First-principles data

| compound | space group | case | functional | remark | initial-state C 1s binding-energy shift from the perfect crystal (mean over 4 atoms 2.0 Å from the defect's centre) [eV] | initial-state C 1s binding-energy shift from the perfect crystal (one atom 3.0 Å from the defect's centre) [eV] |
|---|---|---|---|---|---|---|
| 4H-SiC | P6$_3$mc, no. 186 | substitutional Nb on the Si site (NbSi), 4H structure, charge state +1, at the silicon site coordinated by 4 carbon atoms at 1.88 to 1.89 Å | r2SCAN meta-GGA | such values missed their lab check | 0.50 | 0.69 |